Q: What does r²SCAN+rVV10 give for AlBa2GaGe2 (P-6m2)?
A: The density is 5.17 g/cm³, the energy above competing phases is 6 meV/atom, the cohesive energy is 3.85 eV/atom and the states at Fermi level is 0.43 per eV per atom.

Task: estimate the r2SCAN result for Be2Ni2Ru (I4/mmm).
Answer: density 7.90 g/cm³, energy above competing phases 183 meV/atom, cohesive energy 4.83 eV/atom and states at Fermi level 0.76 per eV per atom

Q: What does r2SCAN give for Ca3Tl5Sb (P63/mcm)?
A: The density is 7.82 g/cm³, the energy above competing phases is 130 meV/atom, the cohesive energy is 2.53 eV/atom and the states at Fermi level is 0.42 per eV per atom.

Q: What does r2SCAN give for LuN2Ta (R3m)?
A: The density is 13.60 g/cm³, the energy above competing phases is 125 meV/atom and the cohesive energy is 7.07 eV/atom.

Task: estimate the PBE result for TiHg (P4/nmm).
Answer: density 10.58 g/cm³, energy above competing phases 56 meV/atom, cohesive energy 2.75 eV/atom and states at Fermi level 0.82 per eV per atom

Task: estimate the PBEsol result for L12 Pt3Ge (Pm-3m).
Answer: density 18.21 g/cm³ and states at Fermi level 0.37 per eV per atom

Q: What does r²SCAN+rVV10 give for Cl2PbTe2Tl (P4mm)?
A: The density is 6.85 g/cm³, the energy above competing phases is 43 meV/atom, the cohesive energy is 3.00 eV/atom and the states at Fermi level is 0.15 per eV per atom.

Task: estimate the r2SCAN result for CSbSc2 (P63/mmc).
Answer: density 5.16 g/cm³, energy above competing phases 5 meV/atom, cohesive energy 5.42 eV/atom and states at Fermi level 0.27 per eV per atom

Task: estimate the r2SCAN result for orthorhombic SiP2 (Pnma).
Answer: density 2.32 g/cm³ and cohesive energy 3.97 eV/atom

Task: estimate the r2SCAN result for ZrTi6Nb (R3m).
Answer: density 5.30 g/cm³, energy above competing phases 99 meV/atom, cohesive energy 4.93 eV/atom and states at Fermi level 1.16 per eV per atom

Q: What does r2SCAN give for Hg2O12Sr2U3 (C2/m)?
A: The density is 9.00 g/cm³ and the cohesive energy is 5.80 eV/atom.

Q: What does r2SCAN give for BiCs2H2In (Imm2)?
A: The density is 5.11 g/cm³, the energy above competing phases is -35 meV/atom and the cohesive energy is 2.17 eV/atom.